According to DFT (LDA), Lu2O8PSb in P-42m, no. 111 (remark: doubtful: it includes the strain energy of another functional's geometry) has an energy of mixing from LuPO4 and LuSbO4 in the P4/nbm structure of 37.99 meV/atom.